Simulation summary

PBEsol run on ordered W0.5Mo0.5B2 (R-3m), -0.75% biaxial strain in the (10-10) plane finished: strain normal to the (10-10) plane = 0.402 %